{"formula": "GaN", "case": "Zr on the Ga site, charge +1, no free-carrier scattering, 1e20 defects/cm³, averaged over directions", "xc": "HSE06 (partly with r2SCAN force constants) + T-matrix and Boltzmann transport", "remark": "the same calculation in r2SCAN missed its lab check on dopants that give free carriers; the defect's scattering is probably a little low; from a small supercell, whose images affect the defect strongly", "lattice thermal conductivity at 300 K (with only the defect's force-constant change) [W/(m K)]": 165}
{"formula": "gaseous Sn(OAc)⁻", "case": "triplet, rearranged, anion of: (acetato)tin", "xc": "B2GP-PLYP-D3(BJ)//ωB97X-D3(BJ)", "remark": "the singlet is spin-contaminated, so the true gap is probably about twice this", "electronic energy of the singlet relative to the triplet [eV]": 0.23}
{"formula": "InGaZnO4", "sg": "P2/m", "case": "Sn on Ga's site next to interstitial F, Ga and Zn ordered in rows, charge +1, spin 1/2, about Cs symmetry, nucleus: O with 1 Ga at 1.90 Å and 2 Zn at 1.99 Å, 2.22 Å from the atom with the most spin", "xc": "PBEsol on HSE06 geometries", "isotropic ¹⁷O hyperfine coupling a [MHz]": -41.6, "axial ¹⁷O hyperfine coupling b (A∥ = a + 2b) [MHz]": -65.2, "quadrupole coupling eQVzz/h of ¹⁷O [MHz]": -4.92, "net spin on the atom (in its Voronoi cell) [electrons]": 0.408}
{"formula": "amorphous SiO2 with 4.1×10¹⁴ OH/cm²", "case": "Mo(CO)6 adsorbed on a full inhibitor layer of trimethoxy(propyl)silane (bound by Si(nPr)(OMe)3 + H* → SiC5H13O2* + CH4O; 2.8 per nm²), less one molecule per cell,, 1.45 nm² cell, gas at 10 Pa", "xc": "transition-state theory on HSE06-D3(BJ)//r2SCAN+rVV10", "remark": "not checked against measurements; one patch of a glass that a learned potential made; the slab has a lower form; with estimated vibrations", "log10 of the equilibrium fractional coverage by the intact molecule, ignoring reactions (250 °C)": -6.2}